At the hybrid DFT (HSE06) level, the (N_{C}–S_{C}) defect complex in 4H-silicon carbide shows a binding energy Eb for N_{C}⁺¹ + S_{C}⁺² -> (N_{C}-S_{C})⁺³ (> 0 is attractive) of -0.90 eV, a binding energy Eb for N_{C}⁺¹ + S_{C}⁺¹ -> (N_{C}-S_{C})⁺² (> 0 is attractive) of -0.33 eV, a binding energy Eb for N_{C}⁺¹ + S_{C}⁰ -> (N_{C}-S_{C})⁺¹ (> 0 is attractive) of 0.38 eV and a binding energy Eb for N_{C}⁺¹ + S_{C}⁰ + e⁻ -> (N_{C}-S_{C})⁰ (> 0 is attractive) of 0.44 eV.

At the hybrid DFT (HSE06) level, the (N_{O}–Zr_{Al}) defect complex in sapphire (alumina) shows a binding energy Eb for Fermi level in the middle of the gap (> 0 is attractive) of 0.94 eV, a binding energy Eb for Fermi level at the conduction band minimum (> 0 is attractive) of -0.55 eV and a binding energy Eb for neutral pair from neutral constituents (> 0 is attractive) of 4.14 eV.